LuGaO3 (Cm), neutral Ga vacancy (4-fold site), 30-atom cell | WC | net spin magnetisation per cell: 3 Bohr magnetons | highest spin magnetic moment among all atomic sites: 0.568 Bohr magnetons
MoWC2 (Imm2), (1 0 0) face, 4.4 Å film | PBE | surface energy: 3.6 J m-2
AlSc2N3 (P-3m1) | PBEsol | unit cell dimension a: 3.075 angstrom | cell length c: 7.474 angstrom | mass per unit volume: 4.310 g/cm³ | mean NN distance: 2.153 angstrom | minimum distance between any two atoms: 2.103 angstrom
LaCl3 (P-3), S substituting for Cl, 1 in 18 | PBE | substitutional energy: 2.8 eV
Zr3Hf2O10 (I4/mmm), N substituting for O (site 3 of 3), 5% N | PBE | unit cell dimension a: 3.602 angstrom | cell length c: 25.81 angstrom | ⟨d_NN⟩ (dopant site, 4-fold coordination): 2.232 angstrom | change in average atomic volume: 0.974 %
Ti2GeSi3 (P2/c), (0 0 1) face, 8.6 Å film | PBEsol | mean NN distance: 2.515 angstrom | vertical distance between the film's topmost and bottommost nuclei: 6.927 angstrom | minimum distance between any two atoms: 2.452 angstrom
AlGaP2 (P-4m2), neutral antisite P on the Al sublattice, 32-atom cell, from the pure elements | PBEsol | E_form: 3.0 eV
scheelite-type MoPbO4 | rSCAN | calculated E_gap: 2.8 eV